Calculated properties

SrCaMgP2 [Cmc21] by hybrid DFT (HSE06) => calculated E_g^dir 2.09 eV, bandgap calculated with spin–orbit coupling (SOC) 1.82 eV
As2TeS6 [C2/m], (110) facet by r2SCAN+D4 => surface formation energy 0.17 J/m^2
Ni2TiSi [Fm-3m], (311) facet, non-spin-polarized by DFT (r2SCAN) => surface formation energy 2.02 J/m^2
Lu3Th [P63/mmc] by DFT (r2SCAN) => minimum anti-site pair energy -0.11 eV
YPd2In2 [P21/m], (010) facet, slab: large by RPBE => adsorption energy of atomic sulfur at the GGA-RPBE level -2.322 eV
Mg2Sn2Sb3P [C2] by r2SCAN+rVV10 => cell volume per atom 31.6 Å^3/atom
RbLiSnO2 [C2/m] by hybrid DFT (HSE06) => calculated E_g^dir 3.33 eV
Lu2Zn17 [R-3m], (0001) facet by DFT (r2SCAN) (remark: on the LuZn3 side of (0001), next to Lu and Zn) => activation barrier E_a for N2(ads) dissociation calculated with the r2SCAN functional 1.12 eV, r²SCAN barrier height E_b for dissociative chemisorption of gaseous N2 0.61 eV, r2SCAN final-state (FS) energy of N2 split into neighbouring adsorbates -1.11 eV, E_TS for N2 dissociation in r2SCAN 0.612 eV
CaGaO(BO3) [Ccc2] by hybrid DFT (HSE06) => calculated E_g^dir 5.90 eV
Ta7V6 [R-3m] by DFT (PBEsol) => cell volume per atom 15.7 Å^3/atom
MgAl2S4 (magnesium thioaluminate) [Imma] by DFT (r2SCAN) => r2SCAN high-frequency relative permittivity 5.28
Hg3CdTe4 [P-43m], interstitial C by r2SCAN+rVV10 => relaxation volume Ω_rel of an interstitial carbon atom -19.8 Å^3, net cell magnetic moment change ΔM for one added C atom 0.00 μ_B